amorphous SiO<sub>2</sub> surface with 4.1 OH groups per nm², gain peak (mostly the O-H stretch of hydrogen-bonded OH bonded to Si) in the infrared difference spectrum (after less before, reacting groups only, field normal to the surface, 20 cm-1 line width) of the step O-H* + HfCl4 → O-HfCl3* + HCl, computational cell 1.5 nm² in area by r2SCAN+rVV10 (remark: such values missed their lab check in r2SCAN+rVV10; one small patch, and a learned potential made the glass; the product may have lower forms) → vibrational frequency in the harmonic approximation 3534 cm⁻¹
(2×1)-reconstructed Si(100) surface with each dimer capped by one NH<sub>2</sub> and one H and all NH<sub>2</sub> on the same side of the row, band of the wag of NH2 bonded to Si (mixed with the Si-N stretch of NH2 bonded to Si; 4 modes per cell) at the reacting site before the step N-H* + HfCl4 → N-HfCl3* + HCl, computational cell 1.2 nm² in area by rev-vdW-DF2 → intensity-weighted band centre (harmonic) 518 cm⁻¹